First-principles data

## reaction AlH2(iPr-amd)* → AlH2* + iPr-amd* on Cu(111), iPr-amd: N,N'-diisopropylacetamidinate
harmonic transition-state theory on rev-vdW-DF2 results
remark: this method missed its lab check on barriers; only an estimate, as no saddle converged
log10(k1/s⁻¹), forward step, T = 200 °C: -9.2
log10(k1/s⁻¹), forward step, T = 300 °C: -5.7
log10(k1/s⁻¹), forward step, T = 400 °C: -3.3
log10 kb (s⁻¹ per site, unit coverages) at 300 °C: 6.3
log10 of the reactive sticking coefficient at 300 °C: -8.6

## zinc(II) oxide, vacancy–copper defect pair (V_Zn–Cu_Zn), charge -1, spin 1, about Cs symmetry, nucleus: Zn with 4 O at 1.95 to 2.03 Å, 3.22 Å from the atom with the most spin, mean of 2 alike
DD-PBE0 on HSE06 geometries results
remark: the isotropic part lacks core polarization
isotropic hyperfine coupling constant of ⁶⁷Zn: -2.65 MHz
⁶⁷Zn dipolar hyperfine coupling T (A∥ = a_iso + 2T): -0.44 MHz

## CH3CH(CH3)OH* → CH3CH(CH2)OH* + H* on Rh(111) precovered with 9.9 CO/nm², 1.01 nm² surface supercell
harmonic transition-state theory on rev-vdW-DF2 results
remark: this method missed its lab check on clean surfaces' barriers; any barrier to entering the layer is left out; may be too fast, as any rise to the separated fragments isn't counted
log10 γ (reaction probability per gas-phase collision with the surface, no blocking by the layer, 300 °C): -5.2

## rutile GeO2 [P42/mnm], C on Ge's site
DD-RSH-CAM results
remark: the host's gap may be too wide
E(+1/0) - E_VBM: 1.94 eV
E_CBM - E(+1/0): 3.30 eV

## disilicon dinitride oxide [Cmc21, orthorhombic], hydrogen–phosphorus defect pair (H_i–P_Si), charge -2, C1 symmetry, atom: the defect's H, with 1 N as neighbours
r²SCAN results
remark: may depend on the cell's size and k-points
Einstein wavenumber ν̃_E in the stiffest direction with the remaining atoms held fixed: 2449 cm^-1
ν̃_E (intermediate-stiffness axis, all other atoms fixed): 1307 cm^-1
Einstein-oscillator wavenumber ν̃_E for one atom vibrating along its axis of smallest force constant in an otherwise rigid lattice: 937 cm^-1

## amorphous Al2O3 with 7.2 OH/nm², reaction O-H* + Hf(MeCp)2Me2 → O-Hf(MeCp)2Me* + CH4 (Hf(MeCp)2Me2 = dimethylbis(methylcyclopentadienyl)hafnium), A = 2.22 nm², P = 10 Pa
transition-state theory on rev-vdW-DF2//r²SCAN+rVV10 results
remark: this method missed its lab check on sticking probabilities; includes a surface proton's move; one patch of a glass that a learned potential made; the slab has a lower form
log10 of the site-normalized net reaction rate in s⁻¹ at 150 °C, with competing channels neglected: 3.9
log10 of the site-normalized net reaction rate in s⁻¹ at 250 °C, with competing channels neglected: 2.8
log10 of the site-normalized net reaction rate in s⁻¹ at 350 °C, with competing channels neglected: 1.8
log10 of the site-normalized net reaction rate in s⁻¹ at 450 °C, with competing channels neglected: 1.2

## amorphous In-Ga-Zn oxide (In:Ga:Zn = 4:2:3), Zn atom (neighbours O at 1.90, 1.98 and 2.03 Å; H at 1.82 Å; nearest metal Zn at 3.02 Å; 1.82 Å from the defect) at an O vacancy holding one H (charge +1; as H on metal; the missing O was bonded to 2 In and 2 Zn; nearest metals Zn at 1.8 Å, Zn at 1.9 Å, In at 2.0 Å, In at 2.6 Å and In at 3.7 Å)
HSE06 on r²SCAN geometries results
remark: such values missed their lab check; a learned potential made the glass
electric quadrupole interaction constant C_Q(⁶⁷Zn): 24.4 MHz
EFG asymmetry parameter η: 0.55

## HCl on clean Mo(110), molecularly adsorbed at 0.89 per nm²
vdW-DF2 results
remark: the same calculation in r2SCAN+rVV10 missed its lab check; at best metastable, as a reacted form is lower in r2SCAN+rVV10
adsorption energy, defined as E(adsorbate/surface) − E(surface) − E(free adsorbate): -0.20 eV

## reaction RuCp2* → Ru(cyclo[CCHCHCHCH])(Cp)* + H* on Ru(0001) precovered with 1.9 (Cp) per nm², 1.59 nm² surface supercell
RPBE//rev-vdW-DF2 results
remark: the reactant is unbound in this method, so this means little
activation energy from the adsorbed reactant: 0.89 eV

## SiI2 on the Co/Si-terminated (110) surface of CoSi2
RPBE//rev-vdW-DF2 results
remark: the same calculation in rev-vdW-DF2 missed its lab check on binding energies; an adsorbate has partly split
free energy of adsorption with harmonic vibrational contributions at 200 °C and 10 Pa: -0.32 eV
free energy of adsorption with harmonic vibrational contributions at 300 °C and 10 Pa: -0.05 eV
free energy of adsorption with harmonic vibrational contributions at 400 °C and 10 Pa: 0.21 eV

## (111) surface of germanium with every outermost atom terminated by a single hydrogen atom, etch step (*Ge)3GeH + H2O(g) + NH3(g) → (*Ge)3Ge(OH) + H2(g) + NH3(g) (H2O replacing H, with NH3 as the proton's relay), 1.25 nm² supercell
RPBE//r²SCAN+rVV10 results
remark: not checked against measurements
pre-reaction coadsorption energy of the two molecules (negative values indicate binding): 0.00 eV
ΔE (separated reactants → separated products): 0.12 eV
energy of the adsorbed products relative to the separated reactants: 0.10 eV
energy required to desorb both gaseous products: 0.02 eV

## gaseous Ni(CO)3(CNMe), name: tricarbonyl(methyl isocyanide)nickel
ωB97X-D3(BJ) results
zero-point energy correction: 1.952 eV

## amorphous 3:1:1 indium-gallium-zinc oxide, O atom (bonded to 4 In; 3.76 Å from the defect) at an O vacancy holding one H (charge -1; as H on metal; the missing O was bonded to 3 In; nearest metals In at 1.8 Å, In at 2.0 Å, In at 2.5 Å, Zn at 2.6 Å and In at 3.6 Å)
HSE06 on r²SCAN geometries results
remark: such values missed their lab check; a learned potential made the glass; metals trap two of the electrons, and in HSE06 such forms are almost never as stable as charge +1; the sign means little, as η is near 1
oxygen-17 quadrupolar coupling C_Q: 3.12 MHz

## freestanding Hf0.5Zr0.5O2 membrane with (110) faces and 6 cation layers, derived from the tetragonal P42/nmc polymorph, hkl relative to a 3.6 Å × 3.6 Å × 5.2 Å cell, alternating Hf and Zr cation planes, each surface covered with 1 HF per 26 Å² cell
LDA on r²SCAN+rVV10 geometries results
remark: not checked against measurements; it may have no barrier to the lower form; only metastable
surface energy σ (mean of both faces, relative to the crystal and free HF at 0 K): 0.52 J/m^2
energy above the monoclinic bulk (space group P21/c), with HF referenced to the free molecule at 0 K: 227.4 meV per cation
energy of adsorption on the initially bare film, per HF (negative when energetically favoured): -2.726 eV

## Ir2CaB2 [Fddd, orthorhombic], r2SCAN-optimized geometry with lattice parameters a < b < c
LAK results
G/A (ballistic) across (111): 0.179 ×10¹⁵ S/m²

## conversion of surface-bound SiI3OC(CH3)(CHC(CH3)(O)) to surface-bound SiI2OC(CH3)(CHC(CH3)(O)) plus one I adatom on the silicon-terminated (011) face of PtSi (b the shortest axis, c the longest)
harmonic transition-state theory on rev-vdW-DF2 results
remark: this method missed its lab check on barriers; the barrier may be too low, as DFT didn't follow the whole path
log10 kb (s⁻¹ per site, unit coverages) at 300 °C: -1.1
log10 of the reactive sticking coefficient at 300 °C: 0.0

## AlN(10-10) with 1 ML NH2 atop surface Al and 1 ML H atop surface N (one per site), band of the N-H stretch of NH bonded to Al and Hf (one mode per cell) at the reacting site after the step N-H* + Hf(NEtMe)4 → N-Hf(NEtMe)3* + HNEtMe, 0.9 nm² supercell
rev-vdW-DF2 results
remark: the product may have lower forms
harmonic vibrational wavenumber ν̃: 3294 cm^-1

## bare Co(0001), reaction Hf(NMe2)4 → Hf(NMe2)3* + NMe2* (Hf(NMe2)4 = tetrakis(dimethylamido)hafnium) at a full inhibitor layer of butanethiol (bound by BuSH → C4H9S* + ½ H2; 6.1 per nm²), less one molecule per cell,, 1.47 nm² cell
rev-vdW-DF2//r²SCAN+rVV10 results
remark: not checked against measurements; a structure isn't fully relaxed; a surface atom is drawn up, over an unknown barrier; from a constrained structure, not a true saddle
saddle-point energy relative to the isolated reactants: 4.52 eV
activation barrier relative to the adsorbed state: 5.01 eV

## tetragonal PTO, lead-site bismuth
HSE06 results
remark: spin-orbit coupling matters here, and is left out; the host's gap is unsure; this method missed its lab check
E(+1/0) - E_VBM: 2.76 eV
E_CBM - E(+1/0): 0.39 eV

## CHCCHC* on Al-terminated θ-CuAl2(001)
rev-vdW-DF2 results
remark: the surface itself rearranges
d_min(C–Al), adsorbate C to surface Al: 1.95 Å
d_min(C–Cu), adsorbate C to surface Cu: 2.06 Å
maximum C-C bond length within the adsorbate: 1.52 Å
largest C-H bond length inside the adsorbate: 1.11 Å

## gallium(III) nitride, vacancy–vacancy defect pair (V_N–V_Ga), total magnetization (μB): 1 for q = +1, 0 for q = 0
r²SCAN results
remark: such barriers missed their lab check, and real ones can be far lower
classical e⁻ capture barrier (CCD curve crossing, q_initial = +1): 0.56 eV
electron capture barrier from Marcus theory (initial charge state +1): 0.83 eV
Marcus activation energy for hole capture by the defect in charge state 0: 0.06 eV

## amorphous 5:1:6 indium-gallium-zinc oxide, O atom (bonded to 2 In and 1 Ga at 1.86 to 2.22 Å), quenched structure 1, no defects
LAK on r²SCAN geometries results
remark: such values missed their lab check; a learned potential made the glass
oxygen-17 quadrupolar coupling C_Q: 3.30 MHz

## gas-phase dissociative electron attachment e⁻ + InMe2(GeH3) → InMe2 + GeH3⁻
B2GP-PLYP-D3(BJ)//ωB97X-D3(BJ) results
remark: not checked against measurements
reaction threshold energy from thermochemistry at 0 K: 1.15 eV

## O on N's site in a stack of amorphous Al2O3 between TiN(001) electrodes, in the electrode's outer plane at interface 1, at a site bonded to 1 Al + 5 Ti, 8.6×10¹³ per cm²
LAK results
remark: one site in one model
Bader charge of the O atom: -1.58 e